With r2SCAN meta-GGA, we obtain for the (011) surface of Ba2Lu2O5 in Ima2 (remark: may be polar) an E_surf of 1.1 J m-2. Calculations on the (311) surface of Lu2MgSe4 in Fd-3m with r2SCAN+rVV10 yield an E_surf of 0.8 J m-2. With r2SCAN meta-GGA, we obtain for Ba3O4Zn(01-15) in No. 167 (remark: perhaps lowered by a distortion) an E_surf of 0.7 J m-2. Calculations on the (112) surface of AgCu2PS4 in I-4 with r2SCAN meta-GGA yield an E_surf of 0.3 J m-2. Calculations on ScSiV(001) in No. 129 with GGA-PBEsol yield an E_surf of 1.2 J m-2. Calculations on Ba4N4U(203) in No. 12 with r2SCAN meta-GGA yield an E_surf of 0.4 J m-2. With r2SCAN+rVV10, we obtain for Bi2CdSr(105) in No. 139 an E_surf of 0.6 J m-2. With r2SCAN+rVV10, we obtain for chalcopyrite CdSb2Si(114) an E_surf of 0.7 J m-2. Calculations on Be3O4Sr(0001) in No. 190 with r2SCAN meta-GGA yield an E_surf of 1.0 J m-2. Calculations on B2Gd3Ni7(10-13) in No. 194 with r2SCAN meta-GGA yield an E_surf of 1.7 J m-2. Calculations on BaO2Y2(105) in No. 139 with r2SCAN+rVV10 yield an E_surf of 0.8 J m-2. Calculations on monoclinic Cu6Sn5(111) with r2SCAN meta-GGA yield an E_surf of 0.9 J m-2. Calculations on ordered MgTe0.75Se0.25(114) in No. 115 with r2SCAN+rVV10 yield an E_surf of 0.5 J m-2. With r2SCAN+rVV10, we obtain for C6N6O3(12-2) in No. 4 an E_surf of 0.2 J m-2. Calculations on the (110) surface of Zr8Al in I4/mmm with r2SCAN meta-GGA yield an E_surf of 1.7 J m-2. With r2SCAN meta-GGA, we obtain for AlIr4Sc3(010) in No. 47 an E_surf of 2.1 J m-2. With r2SCAN+U, we obtain for the (10-2) surface of Ca2NiTeO6 in P21/c an E_surf of 1.3 J m-2. With GGA-PBEsol, we obtain for O3PaTl(210) in No. 221 an E_surf of 0.9 J m-2. With r2SCAN meta-GGA, we obtain for Mg2O5W(010) in No. 63 an E_surf of 0.8 J m-2. Calculations on chalcopyrite BeP2Sn(211) with r2SCAN+rVV10 (remark: may be polar) yield an E_surf of 1.2 J m-2. Calculations on ordered BeSiAs1.5P0.5(11-1) in No. 5 with r2SCAN meta-GGA yield an E_surf of 1.0 J m-2. With r2SCAN meta-GGA, we obtain for BeCdGe2Sb4(103) in No. 82 an E_surf of 0.6 J m-2. Calculations on La3Mn4Sn4(011) in No. 71 with r2SCAN meta-GGA yield an E_surf of 0.9 J m-2. With r2SCAN meta-GGA, we obtain for the (001) surface of CaCo2As2 in I4/mmm an E_surf of 0.8 J m-2. With r2SCAN+rVV10, we obtain for 1T-moly disulfide(01-11) (remark: perhaps lowered by a distortion) an E_surf of 0.3 J m-2. Calculations on CoLa4Sn(010) in No. 12 (spin-restricted) with GGA-PBEsol yield an E_surf of 0.8 J m-2. With r2SCAN meta-GGA, we obtain for L12 HfIr3(110) an E_surf of 3.0 J m-2. Calculations on the (011) surface of praseodymium orthoborate (PrBO3) in No. 62 with r2SCAN meta-GGA yield an E_surf of 1.1 J m-2. Calculations on the (0001) surface of HfTiN in P3m1 with GGA-PBEsol yield an E_surf of 2.3 J m-2. With r2SCAN+rVV10, we obtain for InNi4Sc(110) in No. 216 (spin-restricted) an E_surf of 2.2 J m-2. Calculations on SnTb5Te5(101) in No. 12 with r2SCAN+rVV10 yield an E_surf of 0.7 J m-2. With r2SCAN meta-GGA, we obtain for Mo2O6V(211) in No. 136 an E_surf of 1.2 J m-2.